First-principles data

β-trisilicon tetranitride, Re_Si center, q = +1, S = 1, approx. Cs point group; r²SCAN on HSE06 geometries; integrated spin density summed over all N sites 0.58 electrons; integrated spin density summed over all Re sites 1.30 electrons; integrated spin density summed over all Si sites 0.12 electrons